Computed values

r²SCAN gives Bi3O2S3 (space group I4/mmm) a volumetric mass density of 7.51 g cm⁻³, an energy relative to competing phases of 33 meV/atom and an atomisation energy per atom of 3.46 eV atom⁻¹.
r²SCAN predicts that La6UO12 (space group R-3) has a volumetric mass density of 6.62 g cm⁻³, an energy relative to competing phases of -54 meV/atom and an atomisation energy per atom of 7.06 eV atom⁻¹.